Zr₂CuH₂ [I4/mmm, no. 139] by rev-vdW-DF2 → magnetic moment 0.00 μB/atom
potassium metatitanate (K₂TiO₃) [Cmc2₁, no. 36] by PBE → magnetic moment 0.00 μB/atom
cobalt trifluoride (CoF₃) [Ibam, no. 72] by r²SCAN+U → largest altermagnetic splitting 0.30 eV, mean altermagnetic splitting 0.062 eV, lead of the best altermagnetic order over the best other 59.1 meV per magnetic atom
cesium hexafluoroosmate(V) (CsOsF₆) [R3̄, no. 148] by r2SCAN → magnetic moment 0.00 μB/atom
Li₃Si [R3̄m, no. 166] by PBE → computed band gap 0.00 eV
KTiO₂F [P4/mmm, no. 123] by r2SCAN → volume 12.2 Å³/atom
LiBiHf2O6 [Pmc21] by HSE06 → computed band gap 4.75 eV
K₂MnTe₂ [Ibam, no. 72] by r²SCAN+rVV10 → density 3.64 g/cm³, energy above competing phases -37 meV/atom, cohesive energy 3.14 eV/atom
CaPb₂TeO₆ [R3̄, no. 148] by r2SCAN → volume 14.4 Å³/atom
LaCo₂Zn₂ [I4/mmm, no. 139] by r2SCAN → magnetic moment 0.00 μB/atom
TaB [Cmcm] by PBE → formation energy -0.82 eV/atom
LiLuSn [P6₃mc, no. 186] by r2SCAN → computed band gap 0.00 eV
HfSnF₆ [C2/m, no. 12] by r²SCAN+rVV10 → density 5.70 g/cm³, energy above competing phases 96 meV/atom, cohesive energy 5.33 eV/atom
C15b CaMgNi₄ by r2SCAN → largest atomic moment 0.39 μB, magnetisation 0.19 T, size of the spin polarisation at Fermi level 46 %, lead of parallel spins over the best other order 9 meV per magnetic atom
Li2Hg3ZnO4 [Pmm2] by HSE06 → computed band gap 1.43 eV
Y₂Co₃Ni [R3̄m, no. 166] by r²SCAN with spin-orbit coupling in second variation → orbital moment of the most magnetic atom in r2SCAN 0.068 μB
LiMnScSe3 [P6322] by r²SCAN+rVV10 → largest altermagnetic splitting 0.47 eV, mean altermagnetic splitting 0.102 eV, lead of the best altermagnetic order over the best other 19.1 meV per magnetic atom
bismuth copper oxytelluride (BiCuOTe) [P4/nmm, no. 129] by HSE06 → volume 19.4 Å³/atom
Mo₉H₁₁ [R3̄m, no. 166] by r2SCAN → volume 8.2 Å³/atom
CoWOF6 [Imm2] by PBE → density 4.69 g/cm³, energy above competing phases 71 meV/atom, cohesive energy 4.86 eV/atom
CoMnS₂ [Pna2₁, no. 33], transition: Curie by r²SCAN linear response, Monte Carlo → Curie temperature by linear response 375 K
Li₄Ni₃FeO₈ [C2/m, no. 12] by r2SCAN → largest atomic moment 3.08 μB, magnetisation 0.00 T, size of the spin polarisation at Fermi level 18 %, lead of parallel spins over the best other order -25 meV per magnetic atom
stannous fluoride (SnF₂) [Fm3̄m, no. 225] by PBE → density 5.07 g/cm³, energy above competing phases 77 meV/atom, cohesive energy 4.02 eV/atom [expt.: SnF2 (C2/c): cohesive energy 3.81 eV per atom (heats of formation); SnF2 (monoclinic, C2/c): density 4.8749 g/cm³ (single crystal, 293 K, buoyancy)]
Pr10Si6O20(CN2)N4 [P-1] by HSE06 (remark: 4f levels left out) → computed band gap 4.85 eV